DFT-LDA predicts that Ti3Mo4 in I4/mmm (at 5 GPa) has a mean density of states in a window of roughly ±0.2 eV centred on E_F of 1.064 states/eV per atom.

r2SCAN meta-GGA gives trigonal Sr3NbFe2S9 (strontium niobium iron sulfide) in P-3m1 (remark: doubtful) an atomic volume of 21 A^3/atom.

r2SCANh predicts that cubic LaAlO3 in Pm-3m has an optical absorption threshold at 10 per micron of 5.939 eV, a power reflection coefficient at 589 nm of 11.96 %, an optical constant n at 589 nm of 2.058, an optical extinction coefficient at a wavelength of 589 nm of 0.000, an optical constant n at 193 nm of 2.891 and an optical extinction coefficient at a wavelength of 193 nm of 0.496. In the lab, LaAlO3 (phase not stated) shows a refractive index of 4.98 (at 299792 nm, at 1 THz).

DFT (PBEsol) predicts that triclinic NaNbI5Cl in P1 has an orientationally averaged effective hole mass (harmonic average) of 0.505 m_e.